Simulation summary

Au6Sn2Bi3Sb in Amm2 was studied in HSE06, where its computed bandgap equals 0.0 eV.
Within OFR2, the (100) facet of orthorhombic Ag3In in Pmmn (film 7.1 angstroms in thickness) is found to have an electron work function of 4.4 eV.
Within r²SCAN, the (11-20) facet of trigonal SrMg2P2 in P-3m1 (film 12.8 angstroms in thickness) is found to have a surface formation energy of 1.0 J m⁻².
Within HSE06, the (001) surface of AcBr2I in Cmcm (9.5 Å film) is found to have a surface formation energy of 0.1 J m⁻².